At the r2SCAN+D3(BJ) level, In substituting for Mo (next to 3 S and 3 Se) in Mo2V2S5Se3 in P1 (1 in 4) shows a near-E$_F$ spin polarization of -4.79 % and a maximum site-projected spin moment of 0.935 Bohr magnetons.
At the HSE06 level, the point defect W$_{\mathrm{Si}}$ in wurtz-stannite ZnCu$_2$SiS$_4$ (1 in 4) shows a unit-cell parameter a of 7.420 Å, a length of lattice vector b of 6.496 Å, a length of lattice vector c of 6.181 Å, a mean dopant-site bond length (CN = 4) of 2.295 Å and a change in average atomic volume of 1.612 %.
At the PBEsol level, K$_3$Cl$_2$I (11$\bar{2}$0) in P$\bar{3}$m1 (6.9 Å film) shows a specific surface energy of 0.23 J/m^2.
At the HSE06 level, the point defect Au$_{\mathrm{Ag}}$ in AgKF$_6$ in R$\bar{3}$m (1 in 4) (remark: doubtful: it includes the strain energy of another functional's geometry) shows a substitution energy E$_{sub}$ of -1.99 eV.
At the PBEsol level, CdTl$_2$GeSe$_4$ (001) in I$\bar{4}$2m (10.0 Å film) shows a specific surface energy of 0.74 J/m^2.
According to MACE-MPA-0 (machine-learned potential), RhSrO$_6$I (11$\bar{2}$0) in P312 (5.2 Å film) has a specific surface energy of 0.72 J/m^2.
At the PBEsol level, the (100) Ba2S6Th surface in P42/nmc, #137 (8.2 Å thick film) shows an electron affinity (EA) of 3.74 eV.
According to r²SCAN, InGeTe$_3$ in P2$_1$/m has a unit-cell parameter a of 5.741 Å, a length of lattice vector b of 4.304 Å, a length of lattice vector c of 12.92 Å, a crystallographic density D$_x$ of 5.938 g/cm³, a nearest-neighbor distance averaged over all atoms of 2.789 Å and an angle between the a and c axes of the conventional cell of 92.41 degrees.
At the PBEsol level, a thin (100)-oriented layer of Ag$_3$Pd (about 12 Å thick ({0001} on the underlying hexagonal axes), with Au for the outermost Ag) shows a density of electronic states g(E) within roughly 0.2 eV on either side of the Fermi level of 0.275 states/eV per atom.
At the BLYP level, the point defect Ni$_{\mathrm{Ti}}^{×}$ in G-phase Al$_{16}$Ni$_7$Ti$_6$ (29-atom cell, from the pure elements) (remark: doubtful: it includes the strain energy of another functional's geometry) shows a formation energy of 0.26 eV.
According to optB88-vdW, the point defect Vac$_{\mathrm{Ag}}^{×}$ (13-fold site) in Zn$_2$Ag$_5$Mg$_5$ in C2/m (36-atom cell, from the pure elements) (remark: doubtful: it includes the strain energy of another functional's geometry) has a formation energy of 0.66 eV.
According to PBEsol, the point defect Pb$_{\mathrm{Te}}$ (site 4 of 5) in In$_7$Te$_{10}$ in R32 (1 in 20) has a calculated width of the largest electronic gap close to E$_F$ of 0.788 eV and a calculated energy separation between the highest filled and lowest empty states of 0.788 eV.
At the r2SCAN+D3(BJ)-ATM level, orthorhombic YLaO$_3$ (001) in Pnma (11.7 Å film) shows a specific surface energy of 1.37 J/m^2.
At the PBEsol level, AgMgRbTe$_2$ (100) in I$\bar{4}$m2 (9.0 Å film) (remark: doubtful: the cells may differ in a second way, such as a distortion that only some of them made, so their differences needn't come from the stated change) shows a specific surface energy of 0.37 J/m^2.
At the r2SCAN+rVV10 level, the point defect Vac$_{\mathrm{N}}^{×}$ in InHf$_4$MgN$_2$ in P$\bar{6}$m2 (32-atom cell) shows a density of electronic states g(E) within roughly 0.4 eV on either side of the Fermi level of 0.482 states/eV per atom.
According to r²SCAN, RhLaSi$_2$ (100) in P2$_1$/m (8.8 Å film) has an electron work function of 2.74 eV.
At the HSE06 level, VAlO$_4$ (110) in Cmcm (9.1 Å film) shows a calculated direct band gap of 2.881 eV.
At the r2SCAN+SOC level, CuZr$_6$Te$_2$ (10$\bar{1}$0) in P$\bar{6}$2m (6.6 Å film) shows an electron work function of 3.57 eV.
According to PET-MAD-S 1.6 (machine-learned potential), the point defect Vac$_{\mathrm{Se}}^{×}$ (next to 3 Ba and 3 La) in La$_2$BaSe$_3$ in P$\bar{3}$m1 (24-atom cell, from the pure elements) has a formation energy of 5.08 eV.
According to BEEF-vdW, GaMg$_3$ in R$\bar{3}$m has a density of electronic states g(E) within roughly 0.4 eV on either side of the Fermi level of 0.373 states/eV per atom.
According to r2SCAN+SOC, NiCuO$_2$ in C2/m (remark: doubtful) has a net magnetic moment μ of 0.25 μ_B/atom.
At the SevenNet-l3i5 (machine-learned potential) level, Sn$_4$In$_2$PdSr$_2$ in I4/mmm shows a lowest optical phonon frequency at Γ (imaginary shown as negative) of 12.38 cm-1.
At the r²SCAN level, the (11-20) surface of Pt2NiCuAl6 in P3m1 (8.3 Å film) shows a density of electronic states g(E) within roughly 0.2 eV on either side of the Fermi level of 0.326 states/eV per atom.
At the PBEsol level, the point defect Y$_{\mathrm{La}}$ (next to 1 Sn and 5 Te) in SnLa$_5$Te$_4$ in I4/m (1 in 15) shows a density of electronic states g(E) within roughly 0.4 eV on either side of the Fermi level of 0.561 states/eV per atom.